Simulation summary

BeTe (beryllium telluride) (F-43m, cubic), uniaxial strain ε = +0.5% along [111] / GW (G0W0 from PBEsol) / calculated energy gap: 2.68 eV [observed: unstrained BeTe (F-43m): band gap = 2.8 eV]
bcc tungsten / DFT (PBEsol) (remark: doubtful) / electrical resistivity at 300 K: 5.2 uOhm cm [observed: resistivity = 5.6 μΩ cm (bulk)]
niccolite (nickel arsenide) / DFT (PBEsol) / cell parameter a: 3.601 Å / unit-cell parameter c: 4.946 Å / calculated density: 7.989 g/cm3 / mean NN distance: 2.419 Å / shortest As–neighbor distance in the first coordination shell: 2.419 Å / longest center-to-vertex distance in the As coordination polyhedron: 2.419 Å [observed: a = 3.62, c = 5.04 Å (NiAs type), density = 7.57 g/cm³ (hexagonal)]
β-brass (CuZn) (Pm-3m), at 12 GPa / RPBE / average electron speed at the Fermi level: 13.55 10⁵ m/s / direction-averaged ω$_p$: 9.768 eV / bulk resistivity × MFP, directional mean: 7.043 10⁻¹⁶ Ω m²
Ta-Rh-Al compound TaRhAl$_2$ (P4/mmm, tetragonal) / PET-OMat-S (machine-learned potential) / formation enthalpy: -0.47 eV per atom
titanium zirconium vanadium carbide (TiZrVC$_2$) (R3m, rhombohedral) / PET-OMat-S (machine-learned potential) / bulk modulus B$_0$: 165 GPa
δ-HAlO$_2$ (Pmn2$_1$, orthorhombic) / hybrid DFT (HSE06) / calculated E$_g$ (direct): 8.023 eV
GaAlN2 (P3m1) / optB88-vdW / calculated energy gap: 2.81 eV
calcite-type aluminum orthoborate / PET-OMAD-S (machine-learned potential) (remark: without LO-TO splitting) / maximum zone-center phonon frequency (no LO-TO splitting): 1239 cm-1
WMoB (P3m1) / DFT (PBEsol) / elastic-constant Debye temperature T$_D$: 512.7 K
Li-Cu compound LiCu$_2$ (P6/mmm, hexagonal) / DFT (PBEsol) / calculated density: 6.098 g/cm3 / mean NN distance: 2.413 Å / cell parameter a: 4.171 Å / unit-cell parameter c: 2.422 Å / Li-site bond length averaged over the 12 nearest neighbours: 2.650 Å
SiGe (Pmma), -0.5% biaxial strain in the (001) plane / DFT (PBEsol) / polycrystalline longitudinal elastic wave velocity v$_l$: 6.337 km/s / speed of sound (shear waves, polycrystal): 3.783 km/s / elastic-constant Debye temperature T$_D$: 450.7 K
rock-salt magnesium selenide (Fm-3m, cubic), uniaxial strain ε = -1.5% along [110] / RPBE+D3+SOC / direction-averaged hole mass m$_h$ (harmonic mean): 0.365 m_0 / E(ε) − E(0): 1.661 meV per atom / axial stress under uniaxial loading (tensile positive): -1.730 GPa
B1 cesium fluoride, under 3 GPa pressure / DFT (PBEsol) / cell parameter a: 5.779 Å / calculated density: 5.226 g/cm3 / mean NN distance: 2.890 Å / shortest F–neighbor distance in the first coordination shell: 2.890 Å / longest center-to-vertex distance in the F coordination polyhedron: 2.890 Å / ΔV/V$_0$: -8.687 % [observed: CsF (Fm-3m) at ambient pressure: density = 4.64 g/cm³ (single crystal); CsF (rock-salt, Fm-3m) at ambient pressure: a = 6.01 Å (298 K)]
WSiC$_2$ (P-4m2, tetragonal) / MACE-MPA-0 (machine-learned potential) (remark: without LO-TO splitting) / maximum zone-center phonon frequency (no LO-TO splitting): 698 cm-1
scandium aluminum nitride (ScAl$_2$N$_3$) (I-4m2, tetragonal) / PW91 (remark: doubtful) / direction-averaged hole mass m$_h$ (harmonic mean): 1.782 m_0